Computed values

Compound  Case  Functional  Summed spin population Σρ(Hf) [electrons]  Summed spin population Σρ(O) [electrons]  Summed spin population Σρ(Ti) [electrons]
monoclinic hafnium dioxide  Ti-vacancy pair (Ti_Hf–v_O), charge -2, spin 1, on the O site with 4 Hf at a mean 2.20 Å, about C1 symmetry  HSE  0.12  0.27  1.61